PBEsol predicts that BaAu2 in Cmmm has a calculated VBM–CBM gap of 0.00 eV.
PBEsol gives Fe5CoNi2 in I4/mmm (+2% biaxial strain in the (001) plane) a strain component in the direction normal to (001) of -2.215 %.
HSE06 gives La4OsRhFe2Si8 in Cm a N(E) within ~0.4 eV of EF of 0.304 states/eV per atom.
CHGNet 0.3.0 (machine-learned potential) predicts that MnCoF6 in R-3 (remark: without LO-TO splitting) has a highest Γ-point phonon frequency of 473 cm-1.
PET-OMat-S (machine-learned potential) predicts that CoRh3Bi4S4 in R3 has an elastic stiffness c44 of 62.14 GPa, a ν (Hill average) of 0.278, an aggregate compressional wave velocity VP of 4.386 km/s, a shear sound speed (polycrystalline) of 2.434 km/s and a ΘD (elastic) of 300.2 K.
PET-OMat-S (machine-learned potential) gives Ni6HfGe4 in P-6m2 a Hill-averaged shear modulus GH of 54.69 GPa, a VRH Young's modulus of 147.7 GPa, an elastic stiffness c11 of 222.9 GPa, an elastic stiffness c12 of 130.7 GPa, an elastic stiffness c13 of 134.3 GPa and an elastic stiffness c33 of 236.8 GPa.
HSE06 gives Li3LaAs2 in P-3m1 a formation energy from the elements of -1.17 eV/atom.
r²SCAN gives Mg3S2Te in P-3m1 (-1% uniaxial strain along [11-20]) a V/N of 20.2 Å³ per atom.
r2SCAN+D3(BJ) gives magnesium indium sulfide in R-3m a formation energy from the elements of -1.08 eV/atom.
PET-OMat-S (machine-learned potential) predicts that Pd2Sn in P6_3/mmc (remark: without LO-TO splitting) has a highest Γ-point phonon frequency of 197 cm-1.
LDA gives Na2OsCl6 in R-3 a highest spin magnetic moment among all atomic sites of 1.087 μB.
PBEsol gives SrCuSBr in P4/nmm a V/N of 22.4 Å³ per atom.